## Sn impurity at the bcc Mo Σ5 (310)[001] symmetric tilt GB, occupying Mo lattice sites, 1.27 solutes per nm²
PBEsol + Landauer transport results
remark: the same calculation in r2SCAN missed its lab check on pure metals' clean boundaries; may not be converged
RA_doped − RA_clean: 0.179 fΩ m²
areal resistance: 0.816 fΩ m²
average electron reflection coefficient: 50.8 %
Landauer conductance per unit area: 0.6225 ×10¹⁵ S/m²

## Cl at the symmetric tilt GB in hcp Ru with boundary plane (10-11) and tilt axis [1-210], occupying Ru lattice sites, 7.6 solutes per nm²
r2SCAN + Landauer transport results
remark: this method missed its lab check on pure metals' clean boundaries; the solute changed the boundary's structure; may not be converged
RA_doped − RA_clean: 0.45 fΩ m²
areal resistance: 0.734 fΩ m²
average electron reflection coefficient: 54.4 %
Landauer conductance per unit area: 0.7406 ×10¹⁵ S/m²

## Ru at the Σ11 (113)[1-10] symmetric tilt grain boundary in fcc Cu, substituting for Cu, 1.18 solute atoms per nm²
PBEsol + Landauer transport results
remark: the same calculation in r2SCAN missed its lab check on pure metals' clean boundaries; the solute hardly binds there; the solute's site lies off the boundary plane; may not be converged
RA_doped − RA_clean: 0.167 fΩ m²
areal resistance: 0.232 fΩ m²
average electron reflection coefficient: 20.8 %
Landauer conductance per unit area: 0.8994 ×10¹⁵ S/m²

## interstitial N at the Σ7 (321)[-111] symmetric tilt grain boundary in CsCl-type NiAl, solute coverage 3.26 atoms/nm²
PBEsol + Landauer transport results
remark: the same calculation in r2SCAN missed its lab check on pure metals' clean boundaries; may not be converged
RA_doped − RA_clean: 0.486 fΩ m²
areal resistance: 1.20 fΩ m²
average electron reflection coefficient: 55.7 %
Landauer conductance per unit area: 0.4654 ×10¹⁵ S/m²

## interstitial H at the Σ5 (310)[001] symmetric tilt grain boundary in CsCl-type RuAl, 1.18 solute atoms per nm²
PBEsol + Landauer transport results
remark: the same calculation in r2SCAN missed its lab check on pure metals' clean boundaries
RA_doped − RA_clean: -0.18 fΩ m²
areal resistance: 2.05 fΩ m²
average electron reflection coefficient: 72.9 %
Landauer conductance per unit area: 0.3556 ×10¹⁵ S/m²

## Ru at the Σ5 (310)[001] symmetric tilt grain boundary in fcc Rh, occupying Rh lattice sites, 1.09 solutes per nm²
PBEsol + Landauer transport results
remark: the same calculation in r2SCAN missed its lab check on pure metals' clean boundaries; may not be converged
RA_doped − RA_clean: 0.009 fΩ m²
areal resistance: 0.552 fΩ m²
average electron reflection coefficient: 56.5 %
Landauer conductance per unit area: 1.023 ×10¹⁵ S/m²

## Ti at the Σ5 (210)[001] symmetric tilt grain boundary in fcc Ir, occupying Ir lattice sites, 3.03 solutes per nm²
PBEsol + Landauer transport results
remark: the same calculation in r2SCAN missed its lab check on pure metals' clean boundaries; may not be converged
RA_doped − RA_clean: 0.218 fΩ m²
areal resistance: 0.666 fΩ m²
average electron reflection coefficient: 57.9 %
Landauer conductance per unit area: 0.8688 ×10¹⁵ S/m²

## W substituting for Si at the (112)[1-10] symmetric tilt grain boundary in C11b MoSi2, 1.22 solute atoms per nm²
LAK + Landauer transport results
remark: the same calculation in r2SCAN missed its lab check on pure metals' clean boundaries; may not be converged; sensitive to the cell, as the crystal has few channels
RA_doped − RA_clean: -5 fΩ m²
areal resistance: 11.4 fΩ m²
average electron reflection coefficient: 57.0 %
Landauer conductance per unit area: 0.05008 ×10¹⁵ S/m²